HSE run on Be1 O4 Rh2 (Fd-3m) finished: theoretical direct band gap = 3.12 eV
VASP (PBE) run on Ag deposited on Pd(100) at 315 K and 2 ML/s finished: terrace diffusion barrier = 0.474 eV, step-down barrier E_down = 0.469 eV, log10 of the island density in cm⁻² = 12.76, proportion of seed left uncovered after 1 monolayers = 19.8 %, atoms entering the seed layer via the exchange mechanism = 0.0 %